Within r²SCAN, AsCoPt5 [P4/mmm] is found to have a largest sphere-integrated spin magnetic moment of 2.43 Bohr magnetons.
Within r²SCAN, DyCuGe [P63mc] is found to have an incompressibility of 92 GPa.